Computed values

Task: estimate the HSE result for Lu₂PtAl₃ (space group R-3m).
Answer: calculated band gap 0.00 eV

Task: estimate the MS2 result for InAl₄PAs₄ (space group R3m).
Answer: calculated band gap 1.04 eV

Task: estimate the AM05 result for Co2Zn2Ge (space group P-3m1).
Answer: calculated band gap 0.00 eV

Task: estimate the HSE result for GeHfO₃ (space group P2₁/m).
Answer: calculated band gap 3.50 eV

Q: What does GGA-PBEsol give for Pt₂GeSi (space group Cm)?
A: The calculated band gap is 0.00 eV.

Q: What does HSE12s give for HfVCSi (space group Pmn21)?
A: The calculated band gap is 0.00 eV.

Task: estimate the HSE result for Mg₃ZnO₄ (space group R-3m) (uniaxially strained by +0.8% along [1-100]).
Answer: calculated band gap 5.14 eV

Task: estimate the DD-r²SCANH result for HPbSI (space group C2/m).
Answer: calculated band gap 3.02 eV